{"formula": "Sn on Se's site in free-standing monolayer 1T-PtSe2", "xc": "HSE06", "remark": "an unsure charge correction; such values missed their lab check", "trap level E_t − E_v (1+/2+) [eV]": -0.40, "trap depth E_c − E_t (1+/2+) [eV]": 2.38, "ε(+2/+1) − E_vac [eV]": -6.54, "trap level E_t − E_v (2−/1−) [eV]": 2.05, "trap depth E_c − E_t (2−/1−) [eV]": -0.08, "ε(-1/-2) − E_vac [eV]": -4.08}
{"formula": "HfZrO4", "sg": "P-1", "case": "P on Hf's site, an ordered alloy", "xc": "DD-RSH-CAM", "remark": "this method missed its lab check", "trap level E_t − E_v (1−/1+) [eV]": 4.04, "trap depth E_c − E_t (1−/1+) [eV]": 2.47}
{"formula": "monoclinic HfO2", "sg": "P2_1/c", "case": "Ba replacing Hf, total spin moment of 1 μB in the -1 charge state and 0 μB in the -2 charge state", "xc": "HISS", "remark": "one charge is never the lowest (negative U); this method missed its lab check", "trap level E_t − E_v (2−/1−) [eV]": 2.00, "trap depth E_c − E_t (2−/1−) [eV]": 4.58}
{"formula": "sinoite (Si2ON2)", "case": "Er replacing Si", "xc": "HSE06", "remark": "the carriers may be the host's own; a charge may not be stable; the host's gap may be too narrow; not checked against measurements; 4f levels left out", "trap level E_t − E_v (0/3+) [eV]": 0.62, "trap depth E_c − E_t (0/3+) [eV]": 5.97}
{"formula": "sphalerite ZnSe", "case": "B at an interstitial site", "xc": "r²SCAN with HSE06 band edges", "remark": "a lower state may be missing; an unsure finite-size correction; the host's gap may be too narrow", "trap level E_t − E_v (1+/3+) [eV]": 0.82, "trap depth E_c − E_t (1+/3+) [eV]": 1.60}
{"formula": "an extra Al atom in amorphous TeO2", "case": "mean over cells' lowest sites", "xc": "r2SCAN", "remark": "not checked against measurements; a learned potential made the glass; a charge between them is left out, as it didn't stay on the guest", "trap level E_t − E_v (1+/3+) [eV]": 1.75}
{"formula": "wurtzite ZnO", "case": "Sn replacing Zn", "xc": "HSE06", "remark": "a less sure level; the host's gap may be too narrow", "trap level E_t − E_v (1+/2+) [eV]": 2.29, "trap depth E_c − E_t (1+/2+) [eV]": 0.25}
{"formula": "monoclinic ZrO2", "case": "Au replacing Zr, charge-state-specific ground-state geometry", "xc": "r2SCAN", "remark": "one charge would lose its carrier to a band; not checked against measurements", "trap level E_t − E_v (1+/2+) [eV]": -0.23, "pressure coefficient of ε(+2/+1) − E_V [meV/GPa]": 10, "d[E_C − ε(+2/+1)]/dP [meV/GPa]": -9}
{"formula": "interstitial Cu atom in hydrogenated amorphous carbon (a-C:H) containing 36 at.% H", "case": "average of the lowest-energy sites of the cells", "xc": "r2SCAN", "remark": "not checked against measurements; the glass is a bond-switching model", "trap level E_t − E_v (0/1+) [eV]": 0.75, "trap level E_t − E_v (1−/0) [eV]": 2.20}
{"formula": "vacancy of S beside a vacancy of S across the layer in free-standing monolayer 2H-MoS2", "xc": "rev-vdW-DF2", "remark": "such values missed their lab check", "trap level E_t − E_v (1−/0) [eV]": 1.53, "trap depth E_c − E_t (1−/0) [eV]": 0.19, "ε(0/-1) − E_vac [eV]": -4.63}
{"formula": "interstitial Ir in amorphous HfSiO4", "case": "average of the lowest-energy sites of the cells", "xc": "HSE06 on r²SCAN geometries", "remark": "not checked against measurements; a learned potential made the glass", "trap level E_t − E_v (2+/3+) [eV]": 2.01, "trap level E_t − E_v (1+/2+) [eV]": 2.52, "trap level E_t − E_v (0/1+) [eV]": 3.47, "trap level E_t − E_v (1−/0) [eV]": 3.52}
{"formula": "ZB GaAs", "case": "Mg at an interstitial site", "xc": "r²SCAN with HSE06 band edges + a hydrogenic model with r²SCAN's band mass", "remark": "a lower state may be missing; spin-orbit coupling matters here, and is left out", "trap level E_t − E_v (1+/2+) [eV]": 1.33, "trap depth E_c − E_t (1+/2+) [eV]": 0.02, "trap level E_t − E_v (0/1+) [eV]": 1.35, "trap depth E_c − E_t (0/1+) [eV]": 0.01}
{"formula": "cubic Y2O3", "sg": "Ia-3", "case": "Pd replacing Y, Wyckoff 8a site, 6-fold coordinated by O, mean neighbour distance 2.28 Å", "xc": "HSE06", "remark": "less sure for a partly filled d or f shell; the host's gap may be too narrow", "trap level E_t − E_v (0/1+) [eV]": 2.20, "trap depth E_c − E_t (0/1+) [eV]": 3.46, "trap level E_t − E_v (1−/0) [eV]": 2.47, "trap depth E_c − E_t (1−/0) [eV]": 3.19, "trap level E_t − E_v (2−/1−) [eV]": 3.76, "trap depth E_c − E_t (2−/1−) [eV]": 1.90}
{"formula": "Si-I", "case": "Mn at an interstitial site, charge-state-specific ground-state geometry", "xc": "HSE06", "trap level E_t − E_v (1+/2+) [eV]": 0.39, "pressure coefficient of ε(+2/+1) − E_V [meV/GPa]": -23, "d[E_C − ε(+2/+1)]/dP [meV/GPa]": 5, "observed": "Si (Fd-3m): defect level above the valence band 0.25 eV (for Mn, double donor (+/++), interstitial)"}
{"formula": "Sn-substitutional Mg in freestanding ML 1T-SnSe2", "xc": "HSE06", "remark": "one charge is never the lowest in HSE06 (negative U); such values missed their lab check", "trap level E_t − E_v (1+/2+) [eV]": 0.26, "trap depth E_c − E_t (1+/2+) [eV]": 1.26, "ε(+2/+1) − E_vac [eV]": -6.32, "trap level E_t − E_v (0/1+) [eV]": 0.18, "trap depth E_c − E_t (0/1+) [eV]": 1.34, "ε(+1/0) − E_vac [eV]": -6.40}
{"formula": "bixbyite In2O3", "sg": "Ia-3", "case": "In monovacancy, 6-fold O-coordinated In site, mean distance 2.19 Å, total magnetic moment 1 μB for q = 0 and 0 μB for q = -1", "xc": "DD-r²SCAN", "remark": "one charge is never the lowest (negative U)", "trap level E_t − E_v (1−/0) [eV]": 2.59, "trap depth E_c − E_t (1−/0) [eV]": 0.93}